First-principles data

r2SCAN+rVV10 run on monoclinic Hf₀.₅Zr₀.₅O₂, space group P21/c, doped with aluminum (18.8% of cation sites) and containing 4.69% compensating oxygen vacancies, 0 GPa, Hf₁₃Zr₁₃Al₆O₆₁ quasirandom supercell, single configuration finished: density = 7.243 g/cm³, effective polar phonon frequency = 334 cm-1
r2SCAN+rVV10 run on polar orthorhombic (Pca21) Hf₀.₅Zr₀.₅O₂ with Ti on 6.25% of the cation sites, (111) layer biaxially strained by -3%, one Hf₁₅Zr₁₅Ti₂O₆₄ quasirandom cell, no configurational averaging finished: density = 8.370 g/cm³, effective polar phonon frequency = 322 cm-1
DFT-PBEsol run on tantalum nitride in Fm3̄m, cubic, randomly distributed substitutional Si on Ta sites, 2.9 defects per 100 lattice sites, i.e. 6% of the Ta sublattice (remark: the perfect host distorts too) finished: density = 14.9 g/cm³, volume change from the perfect crystal with as many sites (uncertain by 0.5 points or more) = -1.1 %
r2SCAN+rVV10 run on monoclinic Hf₀.₅Zr₀.₅O₂, space group P21/c, doped with yttrium (6.25% of cation sites) and containing 1.56% compensating oxygen vacancies, coherent with the (111) plane of the polar phase at 0% biaxial strain, in its own most stable orientation, one SQS supercell (Hf₁₅Zr₁₅Y₂O₆₃) (remark: the monoclinic phase is strongly distorted) finished: density = 7.677 g/cm³, effective polar phonon frequency = 270 cm-1
r2SCAN+rVV10 run on polar orthorhombic (Pca21) ZrO2 with Ge on 6.25% of the cation sites, (111) film at +2% biaxial strain, one quasi-random Zr30Ge2O64 cell (remark: the polar phase is strongly distorted) finished: density = 5.881 g/cm³, effective polar phonon frequency = 266 cm-1
r2SCAN+rVV10 run on tetragonal (P42/nmc) HfO2, clamped to the polar phase's (011) plane at -3% biaxial strain, in its own lowest orientation (remark: the tetragonal cell is distorted, and is tetragonal only on average) finished: density = 10.133 g/cm³, effective polar phonon frequency = 333 cm-1
RPBE on rescaled r2SCAN cells run on am-Ta₇₅Si₂₅, spin-degenerate calculation (remark: not checked against measurements; a learned potential made the glass) finished: density = 13.50 g/cm³
rev-vdW-DF2 run on solid Si6Cl12 (SMILES Cl[Si]1(Cl)[Si](Cl)(Cl)[Si](Cl)(Cl)[Si](Cl)(Cl)[Si](Cl)(Cl)[Si]1(Cl)Cl), crystal of discrete molecules packed in C2/c, 2 f.u. in the primitive cell finished: density = 1.874 g/cm³, lattice constant along the unique axis = 9.676 Å, lowest optical phonon wavenumber at Γ = 22 cm-1
r2SCAN+rVV10 run on Sr-doped tetragonal (P42/nmc) ZrO₂ with Sr on 3.12% of cation sites and compensating vacancies on 1.56% of O sites, 0 GPa, Zr₃₁SrO₆₃ quasirandom supercell, single configuration finished: density = 6.020 g/cm³, effective polar phonon frequency = 198 cm-1
r2SCAN+rVV10 run on tetragonal ZrO₂:C (P42/nmc, C at 6.25% of cations), 0 GPa, Zr₃₀C₂O₆₄ quasirandom supercell, single configuration (remark: the tetragonal cell is distorted, and is tetragonal only on average) finished: density = 5.814 g/cm³, effective polar phonon frequency = 271 cm-1
rev-vdW-DF2 run on solid Pd(C9H12F6NO2)2 (C9H12F6NO2 has SMILES COCCN=C(C)CC([O-])(C(F)(F)F)C(F)(F)F), molecular crystal, SG P1̄, 1 f.u./primitive cell finished: density = 1.886 g/cm³, lowest optical phonon wavenumber at Γ = 26 cm-1
DFT-PBEsol run on non-crystalline Pt₂Si, melt-quench model (remark: even the perfect host changes shape in PBEsol, so it may not keep this structure; a learned potential made the glass) finished: density = 15.3 g/cm³, volume change from the I4/mmm crystal with as many atoms (uncertain by 0.5 points or more) = -0.5 %